DFT results

| Formula | Symmetry | Case | Functional | Result |
|---|---|---|---|---|
| CoPdZrSi2 | F222 | I-4m2 ordered phase | DFT-HSE06 | calculated electronic band gap 0.00 eV |
| RbCd2Zn2As3 | P-4m2 | - | DFT-r2SCAN | ΔE_f -0.33 eV per atom |
| CaMgCd2Al2 | P-3m1 | - | SevenNet-0 (machine-learned potential) | average volume per atom 22.4 Å3/atom |
| Sr2TiPbO6 | R3 | in the Sr2ZrPbO6 lattice | DFT-PBEsol | hole eff. mass (directional harmonic avg.) 2.258 mₑ |